DFT results

RPBE//r2SCAN+rVV10 gives the etch step *RuOCl2 + *Cl → RuOCl3(g) (the Ru is an adatom, and takes Cl from the terrace) on Ru(0001) with 1.0 Cl per nm² on its terrace (1.01 nm² cell) (remark: not checked against measurements) a reaction energy to the adsorbed product in its lowest form found of 0.42 eV.
rev-vdW-DF2 predicts that the surface reaction Mo(CH₂CHCH₂)₂* + H* ⟶ Mo(CH₂CHCH₂)* + CH₃CHCH₂* on the Mo(110) slab (remark: this method puts whole depositions too far uphill) has a ΔE_rxn (species adsorbed separately) of 0.99 eV.